First-principles data

According to r²SCAN, a neutral Nᵢ center in hexagonal Pt₃Ag [P-6m2, #187] (supercell size: 36 atoms) has a maximum host-atom displacement of 0.107 Å. At the r²SCAN level, a neutral Cᵢ center in trigonal HfZrCSb [P-3m1, #164] (supercell size: 32 atoms) shows a maximum host-atom displacement of 0.650 Å. At the r²SCAN level, a neutral Cuᵢ center in tetragonal MgTe [P4₂/mnm, #136] (supercell size: 32 atoms) shows a maximum host-atom displacement of 0.542 Å. At the r²SCAN+D3(BJ) level, a neutral Oᵢ center in trigonal Pt₅S₅Se₄Te [P3m1, #156] (supercell size: 45 atoms) shows a maximum host-atom displacement of 0.303 Å. According to r²SCAN, a neutral Va_O center in hexagonal BaCdOPo [P6₃mc, #186] (supercell size: 32 atoms) has a maximum host-atom displacement of 0.626 Å. At the r²SCAN level, a neutral Mg interstitial in Mg2RhBiO6 [R3] (40-atom cell) shows a maximum host-atom displacement of 0.413 Å. According to r²SCAN, a neutral Oᵢ center in tetragonal ScSi₂TaO₈ [I-4, #82] (supercell size: 24 atoms) has a maximum host-atom displacement of 0.826 Å. At the r²SCAN level, a neutral Y interstitial in Y4SbAsSe2 [P2/m] (32-atom cell) shows a maximum host-atom displacement of 0.624 Å. At the r²SCAN level, a neutral Au interstitial in Au3Ag7Zn [P3] (33-atom cell) shows a maximum host-atom displacement of 2.765 Å. At the PBEsol level, a neutral La vacancy (site 1 of 2) in La2PdSb2 [P63mc] (40-atom cell) (remark: doubtful: the cells may differ in a second way, such as a distortion that only some of them made, so their differences needn't come from the stated change) shows a maximum host-atom displacement of 0.866 Å. According to r²SCAN, a neutral Oᵢ center in orthorhombic Mg₅Zn₂In [Fmmm, #69] (supercell size: 32 atoms) has a maximum host-atom displacement of 0.209 Å. At the r²SCAN level, a neutral N interstitial in Ni2AgAl3 [P4/mmm] (24-atom cell) shows a maximum host-atom displacement of 0.523 Å. According to r²SCAN, a neutral Nᵢ center in tetragonal BaTa₅O₈ [P4/m, #83] (supercell size: 28 atoms) has a maximum host-atom displacement of 0.125 Å. According to r²SCAN, a neutral Hᵢ center in monoclinic TiGeO₄ [Cm, #8] (supercell size: 36 atoms) has a maximum host-atom displacement of 0.183 Å. According to r²SCAN, a neutral Li interstitial in SnGe5 [P63mc] (48-atom cell) has a maximum host-atom displacement of 0.055 Å. According to r²SCAN, a neutral Oᵢ center in trigonal BaYCu₂Ge₂ [P-3m1, #164] (supercell size: 24 atoms) has a maximum host-atom displacement of 0.203 Å. At the HSE06 level, a neutral Znᵢ center in monoclinic CdZn₅SSe₅ [Cm, #8] (supercell size: 36 atoms) shows a maximum host-atom displacement of 0.157 Å. At the r²SCAN level, a neutral Fᵢ center in trigonal CsGeO₆I [P312, #149] (supercell size: 27 atoms) shows a maximum host-atom displacement of 0.029 Å. According to r²SCAN, a neutral Au-on-Sr antisite in Sr2PtAuN [P4/mmm] (30-atom cell) has a maximum host-atom displacement of 0.211 Å. At the r²SCAN level, a neutral He interstitial in SrPdZnGe2 [I-4m2] (25-atom cell) shows a maximum host-atom displacement of 0.113 Å. According to r²SCAN+rVV10, a neutral Teᵢ center in trigonal GeBi₂Sb₂Te₇ [P-3m1, #164] (supercell size: 36 atoms) has a maximum host-atom displacement of 1.082 Å. According to r²SCAN, a neutral Hᵢ center in cubic CaYIr₄ [F-43m, #216] (supercell size: 24 atoms) has a maximum host-atom displacement of 0.080 Å. According to r²SCAN, a neutral Inᵢ center in tetragonal La₂Pd₃InSn₄ [P-4m2, #115] (supercell size: 30 atoms) has a maximum host-atom displacement of 1.357 Å. According to r²SCAN, a neutral Si_Rh center in rhombohedral Zr₂Rh₃Si [R-3m, #166] (supercell size: 24 atoms) has a maximum host-atom displacement of 0.141 Å. According to HSE06, a neutral Liᵢ center in rhombohedral RaSnF₆ [R-3, #148] (supercell size: 24 atoms) has a maximum host-atom displacement of 0.473 Å. According to r²SCAN, a neutral Hf vacancy (14-fold site) in Hf6VSb2 [P31m] (27-atom cell) has a maximum host-atom displacement of 2.410 Å. According to r²SCAN, a neutral Hᵢ center in trigonal Ga₃NPAs [P3m1, #156] (supercell size: 48 atoms) has a maximum host-atom displacement of 0.746 Å. At the PBEsol level, a neutral Va_Ag center (next to 2 O) in monoclinic Ag₂In₂SO₃ [Pm, #6] (supercell size: 32 atoms) shows a maximum host-atom displacement of 0.513 Å. According to r²SCAN, a neutral Zn vacancy in Ag4Zn3 [Cmmm] (28-atom cell) has a maximum host-atom displacement of 0.173 Å. According to PBEsol, a neutral Cu interstitial in SrCu12 [C2/m] (26-atom cell) has a maximum host-atom displacement of 1.377 Å. According to r²SCAN, a neutral Hᵢ center in tetragonal Ag₂CuSnTe₄ [I-42m, #121] (supercell size: 32 atoms) has a maximum host-atom displacement of 0.632 Å. According to r²SCAN, a neutral Csᵢ center in monoclinic CsCaMnCl₆ [C2, #5] (supercell size: 27 atoms) has a maximum host-atom displacement of 0.532 Å.